Computed values

- intermetallic Y2CuAl3 (#8), (010) surface plane, film thickness 11.1 Å: vdW-DF3-opt1 (remark: doubtful) electronic density of states near the Fermi level (within about 0.2 eV) 0.723 states/eV per atom
- EuH2 (europium hydride) (#62), (001) surface plane, film thickness 10.4 Å: HSE06 largest local magnetic moment (spin contribution) 6.713 μB
- InAlGa2P3Sb (#6): PBEsol mixing enthalpy with respect to R3m InAl3P3Sb and R3m InGa3P3Sb 6.087 meV atom⁻¹
- Ti6NO2 (P-31m), (11-20) surface, 7.7 Å film: PBEsol+U electronic density of states near the Fermi level (within about 0.2 eV) 1.228 states/eV per atom
- Ca2VN3 (Cmc21), neutral N vacancy (5-fold site), 36-atom cell: PBEsol theoretical HOMO-LUMO gap 0.039 eV
- intermetallic IrPd2Sn4, slab cut parallel to the (10-11) plane, slab thickness of about 11 Å, indexed in the ordered cell, Sn atoms nearest the surface replaced with Ge: LDA electronic density of states near the Fermi level (within about 0.2 eV) 0.392 states/eV per atom
- Sb2SeS3 (#8): PET-OMat-S+D3(BJ) (machine-learned potential) bulk modulus B_0 35 GPa
- Sr2Mn2SnO8 (C2/m): PBEsol Debye temperature from elastic constants 430.5 K